[r2SCAN+U] BaNpTcO6 in P312, #149: electrons per atom (filled shells, Ba 5p) = 5.9, band centre from the valence band top (filled shells, Ba 5p) = -11.70 eV, electrons per atom (filled shells, Np 6d) = 1.6, band centre from the valence band top (filled shells, Np 6d) = -4.83 eV, electrons per atom (filled shells, Np 5f) = 3.6, band centre from the valence band top (filled shells, Np 5f) = -2.65 eV
[r2SCAN] Bi2RuO5 in P2_1/c, #14: electrons per atom (filled shells, Bi 6s) = 1.7, band centre from the valence band top (filled shells, Bi 6s) = -9.78 eV, electrons per atom (filled shells, Bi 6p) = 1.4, band centre from the valence band top (filled shells, Bi 6p) = -4.99 eV, electrons per atom (filled shells, Ru 4d) = 5.9, band centre from the valence band top (filled shells, Ru 4d) = -3.75 eV
[r2SCAN] Sc5CdZn4 in P4/mmm, #123: electrons per atom (filled shells, Sc 3d) = 2.1, band centre from the Fermi level (filled shells, Sc 3d) = -1.55 eV, electrons per atom (filled shells, Cd 4d) = 9.9, band centre from the Fermi level (filled shells, Cd 4d) = -9.01 eV, electrons per atom (filled shells, Zn 3d) = 9.9, band centre from the Fermi level (filled shells, Zn 3d) = -7.24 eV
[r2SCAN] RbTaB2O6 in Pmn2_1, #31: electrons per atom (filled shells, Rb 4p) = 6.0, band centre from the valence band top (filled shells, Rb 4p) = -8.75 eV, electrons per atom (filled shells, Ta 5d) = 2.4, band centre from the valence band top (filled shells, Ta 5d) = -3.64 eV, electrons per atom (filled shells, B 2p) = 1.0, band centre from the valence band top (filled shells, B 2p) = -4.60 eV
[r2SCAN] Sc3GeSe2 in Immm: electrons per atom (filled shells, Sc 3d) = 1.8, band centre from the Fermi level (filled shells, Sc 3d) = -3.07 eV, electrons per atom (filled shells, Ge 4s) = 1.4, band centre from the Fermi level (filled shells, Ge 4s) = -8.86 eV, electrons per atom (filled shells, Ge 4p) = 3.4, band centre from the Fermi level (filled shells, Ge 4p) = -2.27 eV
[r2SCAN+U] ZnWF6 in R-3, #148: electrons per atom (filled shells, Zn 3d) = 10, band centre from the valence band top (filled shells, Zn 3d) = -5.06 eV, electrons per atom (filled shells, W 5d) = 3.3, band centre from the valence band top (filled shells, W 5d) = -3.92 eV, electrons per atom (filled shells, F 2p) = 5.6, band centre from the valence band top (filled shells, F 2p) = -5.18 eV
[r2SCAN] Na4SnO3 in Cc, #9: electrons per atom (filled shells, Sn 5s) = 1.2, band centre from the valence band top (filled shells, Sn 5s) = -5.13 eV, electrons per atom (filled shells, Sn 5p) = 1.6, band centre from the valence band top (filled shells, Sn 5p) = -2.54 eV, electrons per atom (filled shells, O 2p) = 5.2, band centre from the valence band top (filled shells, O 2p) = -2.07 eV
[r2SCAN] MgNbB4 in Immm, #71: electrons per atom (filled shells, Nb 4d) = 4.1, band centre from the Fermi level (filled shells, Nb 4d) = -3.53 eV, electrons per atom (filled shells, B 2p) = 2.7, band centre from the Fermi level (filled shells, B 2p) = -4.63 eV
[r2SCAN] ZnGaAl in Amm2, #38: electrons per atom (filled shells, Al 3p) = 2.4, band centre from the Fermi level (filled shells, Al 3p) = -4.70 eV
[r2SCAN] Ti8Bi2Te in C2/m: electrons per atom (filled shells, Ti 3d) = 3.0, band centre from the Fermi level (filled shells, Ti 3d) = -1.41 eV, electrons per atom (filled shells, Bi 6s) = 1.6, band centre from the Fermi level (filled shells, Bi 6s) = -12.08 eV, electrons per atom (filled shells, Bi 6p) = 3.7, band centre from the Fermi level (filled shells, Bi 6p) = -3.96 eV
[r2SCAN+rVV10] Ba3Cu2Zn2As4 in P-3m1, #164: electrons per atom (filled shells, Ba 5p) = 6.0, band centre from the Fermi level (filled shells, Ba 5p) = -13.89 eV, electrons per atom (filled shells, Cu 3d) = 9.8, band centre from the Fermi level (filled shells, Cu 3d) = -3.11 eV, electrons per atom (filled shells, Zn 3d) = 10, band centre from the Fermi level (filled shells, Zn 3d) = -7.67 eV
[r2SCAN] HfNbNi6 in P-6m2, #187: electrons per atom (filled shells, Hf 5d) = 3.3, band centre from the Fermi level (filled shells, Hf 5d) = -3.37 eV, electrons per atom (filled shells, Nb 4d) = 4.4, band centre from the Fermi level (filled shells, Nb 4d) = -3.40 eV, electrons per atom (filled shells, Ni 3d) = 8.8, band centre from the Fermi level (filled shells, Ni 3d) = -2.35 eV
[r2SCAN] IrSnBi in F-43m, #216: electrons per atom (filled shells, Bi 6s) = 1.7, band centre from the Fermi level (filled shells, Bi 6s) = -11.45 eV, electrons per atom (filled shells, Bi 6p) = 3.0, band centre from the Fermi level (filled shells, Bi 6p) = -4.10 eV
[r2SCAN] La3Ga3Al8 in Immm, #71: electrons per atom (filled shells, La 5d) = 2.4, band centre from the Fermi level (filled shells, La 5d) = -2.45 eV, electrons per atom (filled shells, La 4f) = 0.2, band centre from the Fermi level (filled shells, La 4f) = -1.55 eV, electrons per atom (filled shells, Ga 4s) = 1.1, band centre from the Fermi level (filled shells, Ga 4s) = -6.18 eV
[r2SCAN] Lu5Si3O in I4/mcm, #140: electrons per atom (filled shells, O 2p) = 4.8, band centre from the Fermi level (filled shells, O 2p) = -6.28 eV
[r2SCAN] LaSb3O9 in Cmcm: electrons per atom (filled shells, Sb 5p) = 1.1, band centre from the valence band top (filled shells, Sb 5p) = -4.77 eV, electrons per atom (filled shells, O 2p) = 5.0, band centre from the valence band top (filled shells, O 2p) = -2.43 eV
[r2SCAN+rVV10] Nb2WSe2S4 in Cm, #8: electrons per atom (filled shells, Nb 4d) = 4.0, electrons per atom (filled shells, W 5d) = 5.0, band centre from the Fermi level (filled shells, W 5d) = -2.86 eV, electrons per atom (filled shells, Se 4p) = 4.2, band centre from the Fermi level (filled shells, Se 4p) = -3.40 eV, electrons per atom (filled shells, S 3p) = 4.4
[r2SCAN] Rb2SiH2F4 in C2/m, #12: electrons per atom (filled shells, Rb 4p) = 6.0, band centre from the valence band top (filled shells, Rb 4p) = -8.57 eV, electrons per atom (filled shells, Si 3p) = 1.3, band centre from the valence band top (filled shells, Si 3p) = -3.69 eV, electrons per atom (filled shells, H 1s) = 1.3, band centre from the valence band top (filled shells, H 1s) = -1.07 eV
[r2SCAN] Mg2Pd3Au3 in Pmmm, #47: electrons per atom (filled shells, Pd 4d) = 9.5, band centre from the Fermi level (filled shells, Pd 4d) = -2.41 eV, electrons per atom (filled shells, Au 5d) = 9.8, band centre from the Fermi level (filled shells, Au 5d) = -4.50 eV
[r2SCAN] Ta4Nb2Fe7 in R-3m, #166: electrons per atom (filled shells, Ta 5d) = 4.1, band centre from the Fermi level (filled shells, Ta 5d) = -2.30 eV, electrons per atom (filled shells, Nb 4d) = 4.4, band centre from the Fermi level (filled shells, Nb 4d) = -2.19 eV, electrons per atom (filled shells, Fe 3d) = 6.7, band centre from the Fermi level (filled shells, Fe 3d) = -2.57 eV
[r2SCAN] PbTcO3 in Fd-3m: electrons per atom (filled shells, O 2p) = 4.9, band centre from the Fermi level (filled shells, O 2p) = -4.48 eV
[r2SCAN] Ca2Au2Sn3 in C2/m: electrons per atom (filled shells, Au 5d) = 9.7, band centre from the Fermi level (filled shells, Au 5d) = -4.97 eV, electrons per atom (filled shells, Sn 5s) = 1.7, band centre from the Fermi level (filled shells, Sn 5s) = -7.14 eV, electrons per atom (filled shells, Sn 5p) = 3.1, band centre from the Fermi level (filled shells, Sn 5p) = -2.92 eV
[r2SCAN] Zr2Cu3 in P4/nmm: electrons per atom (filled shells, Zr 4d) = 3.3, band centre from the Fermi level (filled shells, Zr 4d) = -2.07 eV, electrons per atom (filled shells, Cu 3d) = 9.7, band centre from the Fermi level (filled shells, Cu 3d) = -3.50 eV
[r2SCAN] Sr2CuSn6 in Amm2, #38: electrons per atom (filled shells, Cu 3d) = 9.7, band centre from the Fermi level (filled shells, Cu 3d) = -3.51 eV, electrons per atom (filled shells, Sn 5s) = 1.5, band centre from the Fermi level (filled shells, Sn 5s) = -7.17 eV, electrons per atom (filled shells, Sn 5p) = 2.9, band centre from the Fermi level (filled shells, Sn 5p) = -2.47 eV